Computed values

Task: estimate the TPSS result for orthorhombic ZrPdPtSiGe (#21) (superlattice period 1 + 1).
Answer: DOS within ~0.4 eV of EF 0.552 states/eV per atom